First-principles data

bare Mo(110), surface Mo atom (bonded to H and 10 Mo, and to Si of the adsorbate; 0.1 Å above the adsorbate-free surface's top heavy atom; one of 3 alike) beside reacted SiH3(NiPr2) (split into C6H16NSi (on Mo) and H (on Mo)), coverage 0.89 per nm² / r²SCAN+rVV10 (remark: other products may be lower) / bond length Mo-H 1.84 Å / shortest bond length Mo-Mo 2.68 Å / longest bond length Mo-Mo 3.21 Å / bond length Mo-Si (to the adsorbate) 2.52 Å